DFT results

compound & space group & functional & result \\
\hline
monoclinic yttrium carbide Y4C7 & P21/c & DFT (r2SCAN) & elongation of the equilibrium shape 1.68; flatness of the equilibrium shape 1.131; share of the equilibrium shape on its main form of face 32 %; mean surface energy of the equilibrium shape 1.24 J/m²; formation energy of a 5 nm particle -0.293 eV per atom; sphericity of the equilibrium shape 0.87 \\
rhombohedral calcium gallium iodide CaGa2I6 & R3 & r²SCAN+rVV10 & elongation of the equilibrium shape 1 \\
scheelite zirconium germanate & - & DFT (r2SCAN) & elongation of the equilibrium shape 1; flatness of the equilibrium shape 1.33; share of the equilibrium shape on its main form of face 35 %; mean surface energy of the equilibrium shape 1.412 J/m²; formation energy of a 5 nm particle -2.684 eV per atom; sphericity of the equilibrium shape 0.95 \\
rhombohedral BaGe7P12 & R-3 & r²SCAN+rVV10 & elongation of the equilibrium shape 1; flatness of the equilibrium shape 1.09; share of the equilibrium shape on its main form of face 52 %; mean surface energy of the equilibrium shape 0.80 J/m²; formation energy of a 5 nm particle -0.089 eV per atom; sphericity of the equilibrium shape 0.937 \\